Calculated properties

Crystal & Case & Theory & Remark & Result \\
\hline
the reaction Al(CH3)3* → Al(CH3)2* + CH3* on Al-terminated RuAl(100) precovered with 1.2 (EtCp) per nm² & 1.61 nm² cell & harmonic transition-state theory on r²SCAN+rVV10//rev-vdW-DF2 & the same calculation in rev-vdW-DF2 missed its lab check on clean surfaces' barriers; the barrier may be too high, as the path starts above the reactants' lowest state; the saddle has no imaginary mode on a rigid slab; the layer rearranges into a higher form than its reference, and a lower one may exist; the search may have missed a lower arrangement of the layer; may be too fast, as any rise to the separated fragments isn't counted & log10 of the forward rate constant in s⁻¹ at 200 °C 5.0; log10 of the forward rate constant in s⁻¹ at 300 °C 6.4; log10 of the forward rate constant in s⁻¹ at 400 °C 7.3; log10 of the reactive sticking probability at 300 °C, assuming no blocking by the layer -0.4 \\
the reaction N2H4* → 2 NH2* on Mo(321) precovered with 9.0 CO per nm² & 1.11 nm² cell & harmonic transition-state theory on rev-vdW-DF2 & this method missed its lab check on clean surfaces' barriers; the layer rearranges into a lower form than its reference; the layer has a lower arrangement that the search missed; counts from the reactant's rearranged layer; the search may have missed a lower arrangement of the layer & log10 of the forward rate constant in s⁻¹ at 200 °C 9.7; log10 of the forward rate constant in s⁻¹ at 300 °C 10.4; log10 of the forward rate constant in s⁻¹ at 400 °C 10.8 \\
the reaction CH3CH2CH3* → CH3CHCH3* + H* on Ni/Si-terminated NiSi(010) (axes b < a < c) & - & harmonic transition-state theory on r²SCAN+rVV10//rev-vdW-DF2 & the same calculation in rev-vdW-DF2 missed its lab check on barriers & log10 of the forward rate constant in s⁻¹ at 200 °C 1.2; log10 of the forward rate constant in s⁻¹ at 300 °C 3.1; log10 of the forward rate constant in s⁻¹ at 400 °C 4.4; log10(k$_{rev}$/s⁻¹) at 300 °C, per site at unit coverages -3.1; log10 of the reactive sticking coefficient at 300 °C -9.1 \\
the reaction Ta((CH3)3CN)(N(CH3)2)3(NH3)* → Ta((CH3)3CN)(N(CH3)2)3* + NH3* on N-terminated ε-TaN(10-11) & - & harmonic transition-state theory on rev-vdW-DF2 & this method missed its lab check on barriers; a pose with a barely broken bond is lower & log10 of the forward rate constant in s⁻¹ at 200 °C 10.4; log10 of the forward rate constant in s⁻¹ at 300 °C 11.0; log10 of the forward rate constant in s⁻¹ at 400 °C 11.4 \\
MoCl$_{4}$* + H* → MoCl$_{3}$* + HCl* at the Si-terminated (110) facet of Mo$_{3}$Si with 14.8 H per nm² already preadsorbed & periodic surface cell of 1.35 square nanometres & harmonic transition-state theory on rev-vdW-DF2 & this method missed its lab check on clean surfaces' barriers; an adsorbed state may be short-lived; the layer rearranges into a higher form than its reference, and a lower one may exist; the barrier may be too low, as DFT didn't follow the whole path; only an estimate, as no saddle converged; may be too fast, as any rise to the separated fragments isn't counted & log10 of the forward rate coefficient in s⁻¹ per surface site at 200 °C, for unit coverages of the reactants -13.9; log10 of the forward rate coefficient in s⁻¹ per surface site at 300 °C, for unit coverages of the reactants -9.1; log10 of the forward rate coefficient in s⁻¹ per surface site at 400 °C, for unit coverages of the reactants -5.7 \\
dissociation of adsorbed RhF$_{6}$ into adsorbed RhF$_{5}$ and F on C$_{2}$H$_{5}$-precovered Rh(111) (5.0 C$_{2}$H$_{5}$ per nm²) & periodic surface cell of 1.01 square nanometres & harmonic transition-state theory on r²SCAN+rVV10//rev-vdW-DF2 & the same calculation in rev-vdW-DF2 missed its lab check on clean surfaces' barriers; the energy of spin polarization is rev-vdW-DF2's; the slab's lower magnetic state isn't used; may be too fast, as any rise to the separated fragments isn't counted & log10 of the forward rate constant in s⁻¹ at 200 °C 2.2; log10 of the forward rate constant in s⁻¹ at 300 °C 4.2; log10 of the forward rate constant in s⁻¹ at 400 °C 5.6 \\
Al(CH$_{3}$)$_{2}$Cl* → Al(CH$_{3}$)Cl* + CH$_{3}$* over RhAl(110) terminated by Al and Rh, Cl precoverage 5.9 nm⁻² & periodic surface cell of 1.01 square nanometres & harmonic transition-state theory on optB88-vdW//rev-vdW-DF2 & the same calculation in rev-vdW-DF2 missed its lab check on clean surfaces' barriers; the layer rearranges into a higher form than its reference, and a lower one may exist; an adsorbed state may be short-lived; the barrier may be too high, as the path starts above the reactants' lowest state; may be too fast, as any rise to the separated fragments isn't counted & log10 of the forward rate constant in s⁻¹ at 200 °C 10.1; log10 of the forward rate constant in s⁻¹ at 300 °C 10.7; log10 of the forward rate constant in s⁻¹ at 400 °C 11.2 \\
step HCHO* → HCO* + H* on hfac-precovered Ru(0001) (1.3 hfac/nm²) & 1.59 nm² cell, hfac: hexafluoroacetylacetonate & harmonic transition-state theory on RPBE//rev-vdW-DF2 & - & log10 of the forward rate constant in s⁻¹ at 200 °C 13.0; log10 of the forward rate constant in s⁻¹ at 300 °C 13.1; log10 of the forward rate constant in s⁻¹ at 400 °C 13.1; log10(k$_{rev}$/s⁻¹) at 300 °C, per site at unit coverages 8.4 \\
the reaction Cu(hfac)(cod)* + O* → Cu(hfac)* + cyclo[CH(O)CH2CH2CHCHCH2CH2CH]* on Cu(111) & cod: 1,5-cyclooctadiene, hfac: hexafluoroacetylacetonate & harmonic transition-state theory on rev-vdW-DF2 & this method missed its lab check on barriers; the saddle is only one stage's, and another may be higher; the barrier may be far too high, as the path may not begin at the reactant's lowest pose; DFT didn't follow the whole path & log10 of the forward rate coefficient in s⁻¹ per surface site at 200 °C, for unit coverages of the reactants 0.2; log10 of the forward rate coefficient in s⁻¹ per surface site at 300 °C, for unit coverages of the reactants 2.2; log10 of the forward rate coefficient in s⁻¹ per surface site at 400 °C, for unit coverages of the reactants 3.7; log10(k$_{rev}$/s⁻¹) at 300 °C, per site at unit coverages 4.0 \\
reaction CoCp(CO)2* → Co(CO)2* + (Cp)* on Si-terminated CoSi2(111) precovered with 8.1 Cl per nm² & periodic surface cell of 1.49 square nanometres & harmonic transition-state theory on RPBE//rev-vdW-DF2 & the surface itself rearranges; a lower path may have been missed; only an estimate, as no saddle converged; may be too fast, as any rise to the separated fragments isn't counted; DFT didn't follow the whole path; the reactant is unbound in this method, so this means little & log10 of the forward rate constant in s⁻¹ at 200 °C -12.0; log10 of the forward rate constant in s⁻¹ at 300 °C -7.5; log10 of the forward rate constant in s⁻¹ at 400 °C -4.4 \\
the reaction CH2CCHCC* → CH2CCH* + C2* on Al/Cu-terminated η2-CuAl(001) (axes b < c < a) & - & harmonic transition-state theory on optB88-vdW//rev-vdW-DF2 & the same calculation in rev-vdW-DF2 missed its lab check on barriers; the surface itself rearranges & log10 of the forward rate constant in s⁻¹ at 200 °C -5.7; log10 of the forward rate constant in s⁻¹ at 300 °C -2.5; log10 of the forward rate constant in s⁻¹ at 400 °C -0.3; log10(k$_{rev}$/s⁻¹) at 300 °C, per site at unit coverages 3.5 \\
surface reaction CH$_{3}$CH$_{2}$CH$_{2}$CH$_{2}$_ads → CH$_{3}$CH$_{2}$CHCH$_{2}$_ads + H_ads on single-crystal Ir(100) & - & harmonic transition-state theory on optB88-vdW//rev-vdW-DF2 & the same calculation in rev-vdW-DF2 missed its lab check on barriers & log10 of the forward rate constant in s⁻¹ at 200 °C 10.2; log10 of the forward rate constant in s⁻¹ at 300 °C 10.6; log10 of the forward rate constant in s⁻¹ at 400 °C 11.0; log10(k$_{rev}$/s⁻¹) at 300 °C, per site at unit coverages 5.4 \\
reaction Cu(P(CH3)3)(acac)* + H* → Cu(P(CH3)3)* + Hacac* on Al/Cu-terminated θ-CuAl2(101) & Hacac: acetylacetone (enol), acac: acetylacetonate & harmonic transition-state theory on r²SCAN+rVV10//rev-vdW-DF2 & the same calculation in rev-vdW-DF2 missed its lab check on barriers; only an estimate, as no saddle converged & log10 of the forward rate coefficient in s⁻¹ per surface site at 200 °C, for unit coverages of the reactants 4.4; log10 of the forward rate coefficient in s⁻¹ per surface site at 300 °C, for unit coverages of the reactants 5.9; log10 of the forward rate coefficient in s⁻¹ per surface site at 400 °C, for unit coverages of the reactants 6.9; log10(k$_{rev}$/s⁻¹) at 300 °C, per site at unit coverages 6.6 \\
reaction MoF$_{6}$* + SiH$_{3}$* → MoF$_{5}$* + SiH$_{3}$F* on Mo/Si-terminated tetragonal MoSi$_{2}$(110) & - & harmonic transition-state theory on r²SCAN+rVV10//rev-vdW-DF2 & the same calculation in rev-vdW-DF2 missed its lab check on barriers; only an estimate, as no saddle converged & log10 of the forward rate coefficient in s⁻¹ per surface site at 200 °C, for unit coverages of the reactants 8.4; log10 of the forward rate coefficient in s⁻¹ per surface site at 300 °C, for unit coverages of the reactants 9.2; log10 of the forward rate coefficient in s⁻¹ per surface site at 400 °C, for unit coverages of the reactants 9.7; log10(k$_{rev}$/s⁻¹) at 300 °C, per site at unit coverages -8.1 \\
reaction Hf(cyclo[CCHCHCHCH])(N(CH3)2)3* → Hf(N(CH3)2)3* + cyclo[CCHCHCHCH]* on Hf/N-terminated HfN(100) & - & harmonic transition-state theory on r²SCAN+rVV10//rev-vdW-DF2 & the same calculation in rev-vdW-DF2 missed its lab check on barriers; an adsorbate's ring lies on the surface, and has nearly left its metal; no saddle was found on the path & log10 of the forward rate constant in s⁻¹ at 200 °C 8.1; log10 of the forward rate constant in s⁻¹ at 300 °C 9.1; log10 of the forward rate constant in s⁻¹ at 400 °C 9.8 \\
reaction cyclo[C(CH3)CH(Si)CHCHCH]* → (MeCp)* + Si* on Sc/Si-terminated ScSi(010) (axes c < a < b) & - & harmonic transition-state theory on r²SCAN+rVV10//rev-vdW-DF2 & the same calculation in rev-vdW-DF2 missed its lab check on barriers; no saddle, as the path falls straight to the products & log10 of the forward rate constant in s⁻¹ at 200 °C 11.2; log10 of the forward rate constant in s⁻¹ at 300 °C 11.4; log10 of the forward rate constant in s⁻¹ at 400 °C 11.5; log10(k$_{rev}$/s⁻¹) at 300 °C, per site at unit coverages -2.3 \\
the reaction CH3C(CH2)NCHCHNC(CH3)CH3* → CH3C(CH3)NCHCHN* + CH3CCH2* on Al-terminated NiAl(100) & - & harmonic transition-state theory on rev-vdW-DF2 & this method missed its lab check on barriers; the barrier may be too low, as DFT didn't follow the whole path & log10 of the forward rate constant in s⁻¹ at 200 °C 5.9; log10 of the forward rate constant in s⁻¹ at 300 °C 7.3; log10 of the forward rate constant in s⁻¹ at 400 °C 8.3; log10(k$_{rev}$/s⁻¹) at 300 °C, per site at unit coverages 5.5 \\
reaction Ni(Cp)* → Ni(cyclo[CCHCHCHCH])* + H* on Al-terminated Ni2Al3(10-11) & - & harmonic transition-state theory on r²SCAN+rVV10//rev-vdW-DF2 & the same calculation in rev-vdW-DF2 missed its lab check on barriers & log10 of the forward rate constant in s⁻¹ at 200 °C -3.9; log10 of the forward rate constant in s⁻¹ at 300 °C -1.0; log10 of the forward rate constant in s⁻¹ at 400 °C 1.0; log10(k$_{rev}$/s⁻¹) at 300 °C, per site at unit coverages 0.9 \\
the reaction CH2NH2* → CHNH2* + H* on Pt(111) & - & harmonic transition-state theory on RPBE//rev-vdW-DF2 & - & log10 of the forward rate constant in s⁻¹ at 200 °C 3.6; log10 of the forward rate constant in s⁻¹ at 300 °C 5.2; log10 of the forward rate constant in s⁻¹ at 400 °C 6.4; log10(k$_{rev}$/s⁻¹) at 300 °C, per site at unit coverages 5.7 \\
the reaction AlI3* → AlI2* + I* on Al-terminated Al3Ti(110) precovered with 10.0 Cl per nm² & 1.4 nm² cell & harmonic transition-state theory on optB88-vdW//rev-vdW-DF2 & the same calculation in rev-vdW-DF2 missed its lab check on clean surfaces' barriers; the surface itself rearranges; the layer has a lower arrangement that the search missed; may include a further rebuilding of the surface; may be too fast, as any rise to the separated fragments isn't counted & log10 of the forward rate constant in s⁻¹ at 200 °C -1.7; log10 of the forward rate constant in s⁻¹ at 300 °C 0.8; log10 of the forward rate constant in s⁻¹ at 400 °C 2.5 \\
SiH$_{2}$Cl$_{2}$* ⟶ SiHCl$_{2}$* + H* on a 6.3 nm⁻² Cl-precovered, Si-terminated PtSi(011) surface (b < a < c) & periodic surface cell of 1.58 square nanometres & harmonic transition-state theory on optB88-vdW//rev-vdW-DF2 & the same calculation in rev-vdW-DF2 missed its lab check on clean surfaces' barriers; the surface itself rearranges & log10 of the forward rate constant in s⁻¹ at 200 °C 0.6; log10 of the forward rate constant in s⁻¹ at 300 °C 2.5; log10 of the forward rate constant in s⁻¹ at 400 °C 3.8; log10(k$_{rev}$/s⁻¹) at 300 °C, per site at unit coverages 5.6; log10 of the reactive sticking probability at 300 °C, assuming no blocking by the layer -10.3 \\
elementary step SiClF* → SiF* + Cl* on the Si-terminated ZrSi$_{2}$(021) surface, axes c < a < b & - & harmonic transition-state theory on RPBE//rev-vdW-DF2 & the barrier may be too low, as DFT didn't follow the whole path; the saddle is mainly another motion than the bond's breaking & log10 of the forward rate constant in s⁻¹ at 200 °C 8.3; log10 of the forward rate constant in s⁻¹ at 300 °C 9.0; log10 of the forward rate constant in s⁻¹ at 400 °C 9.4; log10(k$_{rev}$/s⁻¹) at 300 °C, per site at unit coverages 3.9 \\
surface step Al(N(CH$_{3}$)$_{2}$)(EtCp)* → Al(EtCp)* + N(CH$_{3}$)$_{2}$* on the Al/Co-terminated CoAl(110) surface & - & harmonic transition-state theory on rev-vdW-DF2 & this method missed its lab check on barriers; an adsorbate's ring lies on the surface, and has nearly left its metal & log10 of the forward rate constant in s⁻¹ at 200 °C 3.2; log10 of the forward rate constant in s⁻¹ at 300 °C 5.0; log10 of the forward rate constant in s⁻¹ at 400 °C 6.2 \\
TaI$_{5}$* + H* → TaI$_{4}$* + HI* at the Si-terminated (10$\bar{1}$2) facet of TaSi$_{2}$ with 13.8 H per nm² already preadsorbed & periodic surface cell of 1.53 square nanometres & harmonic transition-state theory on RPBE//rev-vdW-DF2 & the surface itself rearranges; the layer rearranges into a higher form than its reference, and a lower one may exist; only an estimate, as no saddle converged; may be too fast, as any rise to the separated fragments isn't counted & log10 of the forward rate coefficient in s⁻¹ per surface site at 200 °C, for unit coverages of the reactants -8.5; log10 of the forward rate coefficient in s⁻¹ per surface site at 300 °C, for unit coverages of the reactants -4.8; log10 of the forward rate coefficient in s⁻¹ per surface site at 400 °C, for unit coverages of the reactants -2.2 \\